Computed values

amorphous SiO2 with 4.1 OH per nm², reaction O-H* + Mo(NtBu)2(NMe2)2 → O-Mo(NtBu)2(NMe2)* + HNMe2 (Mo(NtBu)2(NMe2)2 = bis(tert-butylimido)bis(dimethylamido)molybdenum) at a full inhibitor layer of trimethoxy(propyl)silane (bound by Si(nPr)(OMe)3 + H* → SiC5H13O2* + CH4O; 2.8 per nm²), less one molecule per cell,, 1.45 nm² cell, gas at 10 Pa by transition-state theory on r²SCAN+rVV10 (remark: not checked against measurements; one patch of a glass that a learned potential made; the slab has a lower form; with estimated vibrations) → base-10 logarithm of the per-site net rate in s⁻¹ at 150 °C, assuming no competing reactions -4.6, base-10 logarithm of the per-site net rate in s⁻¹ at 250 °C, assuming no competing reactions -4.9, base-10 logarithm of the per-site net rate in s⁻¹ at 350 °C, assuming no competing reactions -5.0